First-principles data

Calculations on a neutral Zr monovacancy (V(Zr)) in Zr4TaN4 (I4/m) (36 atoms/cell) with r²SCAN yield an average nearest-neighbor outward relaxation at the defect site of 0.064 angstrom and a largest displacement of a host atom of 0.107 angstrom.
With r²SCAN, we obtain for a neutral Si monovacancy (V(Si)) (site 3 of 4) in SnGeSi4 (P-3m1) (36 atoms/cell) an average nearest-neighbor outward relaxation at the defect site of -0.438 angstrom and a largest displacement of a host atom of 1.140 angstrom.
Calculations on a neutral Zn-on-Y antisite (Zn(Y)) (next to 2 Se, 3 Te and 1 Zn) in Y8ZnTe4Se3 (R-3m) (32 atoms/cell) with r²SCAN yield an average nearest-neighbor outward relaxation at the defect site of 0.028 angstrom and a largest displacement of a host atom of 0.247 angstrom.
With r²SCAN+D3(BJ), we obtain for a neutral Ti-on-Pt antisite (Ti(Pt)) in TiPt2S2Se4 (P-3m1) (36 atoms/cell) an average nearest-neighbor outward relaxation at the defect site of 0.070 angstrom and a largest displacement of a host atom of 0.092 angstrom.
With HSE06, we obtain for a neutral N vacancy (site 2 of 6) in Ga3Al4BN8 (Cm) (48-atom cell) an average nearest-neighbor outward relaxation at the defect site of 0.523 angstrom and a largest displacement of a host atom of 0.523 angstrom.
Calculations on a neutral N vacancy in TaN (I41md) (36-atom cell) with r²SCAN yield an average nearest-neighbor outward relaxation at the defect site of 0.015 angstrom and a largest displacement of a host atom of 0.034 angstrom.
With r²SCAN, we obtain for a neutral Zn vacancy in ScCo4Zn (F-43m) (24-atom cell) an average nearest-neighbor outward relaxation at the defect site of 0.000 angstrom and a largest displacement of a host atom of 0.100 angstrom.
Calculations on a neutral Hf monovacancy (V(Hf)) (site 1 of 3) in ScHf5N6 (C2/m) (36 atoms/cell) with r²SCAN yield an average nearest-neighbor outward relaxation at the defect site of 0.095 angstrom and a largest displacement of a host atom of 0.121 angstrom.
With r²SCAN, we obtain for a neutral Cu-on-Ga antisite in LaCu3Ga4 (P4/mmm) (32-atom cell) an average nearest-neighbor outward relaxation at the defect site of -0.036 angstrom and a largest displacement of a host atom of 0.083 angstrom.
With r²SCAN, we obtain for a neutral Ga-on-Hf antisite (Ga(Hf)) (site 2 of 2) in Hf4CuGaC2 (P-6m2) (32 atoms/cell) an average nearest-neighbor outward relaxation at the defect site of 0.036 angstrom and a largest displacement of a host atom of 0.389 angstrom.
Calculations on a neutral Nb monovacancy (V(Nb)) in NbMoCo4 (P-6m2) (36 atoms/cell) with r²SCAN yield an average nearest-neighbor outward relaxation at the defect site of -0.049 angstrom and a largest displacement of a host atom of 0.158 angstrom.
Calculations on a neutral Si vacancy (site 1 of 2) in SiGe (P-4m2) (64-atom cell) with r²SCAN yield an average nearest-neighbor outward relaxation at the defect site of -0.213 angstrom and a largest displacement of a host atom of 0.296 angstrom.
With r²SCAN, we obtain for a neutral Nb monovacancy (V(Nb)) (site 2 of 2) in Ti5Nb3C4 (Cm) (24 atoms/cell) an average nearest-neighbor outward relaxation at the defect site of 0.024 angstrom and a largest displacement of a host atom of 0.089 angstrom.
With r²SCAN, we obtain for a neutral Ag-on-In antisite (Ag(In)) in YScAgIn (F-43m) (32 atoms/cell) an average nearest-neighbor outward relaxation at the defect site of -0.070 angstrom and a largest displacement of a host atom of 0.078 angstrom.
With r²SCAN, we obtain for a neutral Au monovacancy (V(Au)) in Ba2AuInO4 (P4/mmm) (32 atoms/cell) an average nearest-neighbor outward relaxation at the defect site of 0.118 angstrom and a largest displacement of a host atom of 0.118 angstrom.
With r²SCAN, we obtain for a neutral Pd-on-Ge antisite (Pd(Ge)) in Y2PdGe2 (P4/mbm) (30 atoms/cell) an average nearest-neighbor outward relaxation at the defect site of 0.001 angstrom and a largest displacement of a host atom of 0.110 angstrom.
With r²SCAN, we obtain for a neutral Zr monovacancy (v(Zr)) in ZrVO4 (P2/c) (24 atoms/cell) an average nearest-neighbor outward relaxation at the defect site of 0.210 angstrom and a largest displacement of a host atom of 0.273 angstrom.
With r²SCAN, we obtain for a neutral Ge monovacancy (V(Ge)) (site 3 of 6) in ordered Ge0.75Si0.25 (R3m) (72 atoms/cell) an average nearest-neighbor outward relaxation at the defect site of -0.630 angstrom and a largest displacement of a host atom of 2.259 angstrom.
With r²SCAN, we obtain for a neutral Ta-on-Pt antisite (Ta(Pt)) (site 4 of 5) in ordered Ta0.5Nb0.5Pt7 (P4/mmm) (32 atoms/cell) an average nearest-neighbor outward relaxation at the defect site of -0.001 angstrom and a largest displacement of a host atom of 0.083 angstrom.
With r²SCAN, we obtain for a neutral Ge-on-Au antisite (Ge(Au)) (site 4 of 7) in Au14CuGe (Amm2) (32 atoms/cell) an average nearest-neighbor outward relaxation at the defect site of -0.009 angstrom and a largest displacement of a host atom of 0.083 angstrom.
With r²SCAN, we obtain for a neutral Al monovacancy (V(Al)) (site 4 of 4) in ordered AlAs0.25Sb0.75 (P3m1) (72 atoms/cell) an average nearest-neighbor outward relaxation at the defect site of -0.274 angstrom and a largest displacement of a host atom of 0.285 angstrom.
Calculations on a neutral N monovacancy (V(N)) (next to 5 In and 1 Sc) in Sc2In3GaN6 (Pm) (24 atoms/cell) with r²SCAN yield an average nearest-neighbor outward relaxation at the defect site of -0.004 angstrom and a largest displacement of a host atom of 0.153 angstrom.
Calculations on a neutral Mn-on-Al antisite (Mn(Al)) in MnAu5Al (P4/mmm) (28 atoms/cell) with r²SCAN yield an average nearest-neighbor outward relaxation at the defect site of 0.046 angstrom and a largest displacement of a host atom of 0.070 angstrom.
With r²SCAN, we obtain for a neutral Be monovacancy (V(Be)) in LiBeAs (P63mc) (72 atoms/cell) an average nearest-neighbor outward relaxation at the defect site of -0.147 angstrom and a largest displacement of a host atom of 0.534 angstrom.